Simulation summary

Task: estimate the PBEsol result for AlNi [R-3m].
Answer: electronic density of states near the Fermi level (within about 0.2 eV) 0.389 states/eV per atom and ⟨vF⟩ 6.460 10⁵ m/s

Q: What does PBEsol give for Zr2HfN3 [P-3m1] (biaxially strained by -1% in the (0001) plane)?
A: The electronic density of states near the Fermi level (within about 0.2 eV) is 0.296 states/eV per atom, the E_strain is 3.559 meV atom⁻¹ and the average in-plane stress (tensile positive) is -4.902 GPa.